At the HSE06 level, a neutral In-on-Al antisite in In3AlN4 (space group Pmn21) (32-atom cell, from the pure elements) (remark: doubtful: it includes the strain energy of another functional's geometry) shows a formation energy of 2.61 eV.
At the HSE06 level, the (110) surface of Hf3TaNi2 (space group Fmm2) (6.6 Å film) shows a density of electronic states g(E) within roughly 0.2 eV on either side of the Fermi level of 0.728 states/eV per atom.
According to r2SCAN+D3(BJ)-ATM, HgBeGeSe4 (space group I-4, No. 82) has a calculated maximum bandgap in the neighbourhood of the Fermi energy of 1.242 eV and a calculated electronic gap between occupied and empty levels of 1.242 eV.
According to PBEsol, the Br_{S} defect in ZnMgS2 (space group P-4m2, No. 115) ((001)-oriented, in-plane biaxial strain of +1.5%, 1 of 16 sites doped) has a ΔE_sub of 1.66 eV.
At the r2SCAN level, PdPt2Si4 (space group R-3m, No. 166) shows a mean atomic volume of 15.9 Å³/atom.
At the LAK level, Pd2Pt12MoV (space group I4/mmm, No. 139) (remark: doubtful: it includes the strain energy of another functional's geometry) shows a formation energy per atom of -0.22 eV atom⁻¹.
At the MACE-MPA-0 (machine-learned potential) level, Al3Ga3In2As8 (space group R3m, No. 160) shows a Voigt–Reuss–Hill shear modulus of 27.87 GPa, a Young's modulus (Voigt–Reuss–Hill average) of 73.00 GPa, an elastic constant C11 of 111.3 GPa, an elastic constant C12 of 45.54 GPa, an elastic constant C13 of 35.40 GPa and an elastic constant C33 of 120.3 GPa.
At the LAK level, the Pb_{Ta} defect in CoTa2 (space group I4/mcm, No. 140) (6.25% Pb-doped) shows a density of electronic states g(E) within roughly 0.4 eV on either side of the Fermi level of 0.855 states/eV per atom.